According to r2SCAN+rVV10, Os$_2$PoTe$_3$ (No. 148) has a magnetization M of 0.0 μ_B/atom.

At the r2SCAN+rVV10 level, (C2H6)(CH4)(HCl)2(PBrF2) (P-1) shows a magnetization M of 0.0 μ_B/atom.

According to r2SCAN+rVV10, Sn$_2$Cd$_2$Sb$_3$P (No. 5) has a magnetization M of 0.0 μ_B/atom.

According to r2SCAN, AlZnNaS$_3$ (No. 9) has a magnetization M of 0.0 μ_B/atom.

According to r2SCAN, WPt$_2$O$_4$ (No. 15) has a magnetization M of 0.0 μ_B/atom.

At the r2SCAN level, Sc$_6$LuSe$_8$ (No. 186) shows a magnetization M of 0.0 μ_B/atom.

According to HSE06+D3, SnRaS$_3$ (No. 62) has a magnetization M of 0.0 μ_B/atom.

According to r2SCAN, InAuNb$_8$ (No. 65) has a magnetization M of 0.0 μ_B/atom.